Calculated properties

According to MACE-MPA-0 (machine-learned potential), ordered Mg3Ga0.5Al1.5O6 in No. 8 has a Voigt–Reuss–Hill shear modulus of 44.25 GPa, an E_Hill of 121.0 GPa, a frequency of the highest optical mode at Γ in the computed cell of 706.9 cm⁻¹, a νH of 0.367, a longitudinal sound velocity vl (polycrystalline) of 7.968 km/s and a shear sound speed (polycrystalline) of 3.650 km/s.
According to PET-MAD-S 1.6 (machine-learned potential), YScCu2 in No. 123 has a Voigt–Reuss–Hill shear modulus of 37.65 GPa, an E_Hill of 96.97 GPa and a mixing energy relative to YCu and ScCu in the Pm-3m structure of 26.52 meV atom⁻¹.
At the PBE+D3(BJ) level, BiSbTe3 in No. 10 shows a Voigt–Reuss–Hill shear modulus of 23.57 GPa and an E_Hill of 58.36 GPa.
According to SevenNet-l3i5 (machine-learned potential), ordered Sn0.25Si0.75O2 in No. 3 has a Voigt–Reuss–Hill shear modulus of 135.9 GPa, an E_Hill of 341.7 GPa, a frequency of the highest optical mode at Γ in the computed cell of 838.0 cm⁻¹, a νH of 0.258, a longitudinal sound velocity vl (polycrystalline) of 9.005 km/s and a shear sound speed (polycrystalline) of 5.147 km/s.
At the DFT (PBEsol) level, Al4As3Sb in Pmm2 shows a Voigt–Reuss–Hill shear modulus of 36.25 GPa, an E_Hill of 92.06 GPa, a νH of 0.270, a Vickers hardness HV from an empirical formula of 5.474 GPa, a longitudinal sound velocity vl (polycrystalline) of 5.455 km/s and a shear sound speed (polycrystalline) of 3.062 km/s.
According to EAM (force field), Ni2AuAg in No. 12 has a Voigt–Reuss–Hill shear modulus of 36.64 GPa, an E_Hill of 100.9 GPa, a νH of 0.377, a longitudinal sound velocity vl (polycrystalline) of 3.904 km/s, a shear sound speed (polycrystalline) of 1.736 km/s and an elastic Debye temperature θD of 239.6 K.
According to PET-MAD-S 1.6 (machine-learned potential), ordered Hf1.5Zr1.5C2N in No. 150 has a Voigt–Reuss–Hill shear modulus of 138.1 GPa, an E_Hill of 342.3 GPa, a frequency of the highest optical mode at Γ in the computed cell of 684.8 cm⁻¹, a mixing energy relative to HfZrN2 and HfZrC2 in the P-6m2 structure of -10.32 meV atom⁻¹, a νH of 0.239 and a longitudinal sound velocity vl (polycrystalline) of 6.402 km/s.
According to PET-OMat-S (machine-learned potential), RuCuAl4 in No. 97 (remark: doubtful: the cell is unstable against strain in DFT) has a Voigt–Reuss–Hill shear modulus of 31.13 GPa, an E_Hill of 82.16 GPa, a C11 of 114.1 GPa, a C12 of 105.4 GPa, a C13 of 24.71 GPa and a C33 of 149.8 GPa.
At the PBE+D3(BJ) level, Sb3AsP4 in P1 (remark: doubtful) shows a Voigt–Reuss–Hill shear modulus of 27.84 GPa, an E_Hill of 66.19 GPa and a νH of 0.189.
At the PBE+D3(BJ) level, ordered MgBr0.5Cl1.5 in No. 8 shows a Voigt–Reuss–Hill shear modulus of 12.59 GPa, an E_Hill of 31.52 GPa, a frequency of the highest optical mode at Γ in the computed cell of 340.0 cm⁻¹, a mixing energy relative to MgBr2 and MgCl2 in the P-3m1 structure of 5.750 meV atom⁻¹ and a νH of 0.252.
According to PET-OMat-S (machine-learned potential), ordered NiGe0.5Si0.5 in No. 11 has a Voigt–Reuss–Hill shear modulus of 55.49 GPa, an E_Hill of 147.7 GPa, a νH of 0.331, a longitudinal sound velocity vl (polycrystalline) of 5.594 km/s, a shear sound speed (polycrystalline) of 2.811 km/s and an elastic Debye temperature θD of 400.2 K.
According to PET-OMat-S (machine-learned potential), LiCuS in P42/mmc has a Voigt–Reuss–Hill shear modulus of 32.78 GPa, an E_Hill of 85.01 GPa, a C11 of 110.3 GPa, a C12 of 42.41 GPa, a C13 of 52.58 GPa and a C33 of 111.4 GPa.
According to SevenNet-l3i5 (machine-learned potential), Ti3Ge2Si4 in No. 21 has a Voigt–Reuss–Hill shear modulus of 62.10 GPa, an E_Hill of 162.2 GPa and a frequency of the highest optical mode at Γ in the computed cell of 375.7 cm⁻¹.
At the MACE-MPA-0 (machine-learned potential) level, In2CS in No. 156 shows a Voigt–Reuss–Hill shear modulus of 18.24 GPa, an E_Hill of 47.71 GPa, a C11 of 86.37 GPa, a C12 of 34.37 GPa, a C13 of 15.17 GPa and a C33 of 75.42 GPa.
According to SevenNet-0 (machine-learned potential), Ag2In2SeS3 in C2 has a Voigt–Reuss–Hill shear modulus of 11.47 GPa, an E_Hill of 31.82 GPa, a frequency of the highest optical mode at Γ in the computed cell of 285.0 cm⁻¹, a mixing energy relative to AgInSe2 and AgInS2 in the I-42d structure of 1.901 meV atom⁻¹, a νH of 0.387 and a longitudinal sound velocity vl (polycrystalline) of 3.561 km/s.
At the PET-OMat-S (machine-learned potential) level, LuLa in No. 187 shows a Voigt–Reuss–Hill shear modulus of 19.51 GPa, an E_Hill of 48.96 GPa, a C11 of 58.32 GPa, a C12 of 20.65 GPa, a C13 of 19.33 GPa and a C33 of 64.64 GPa.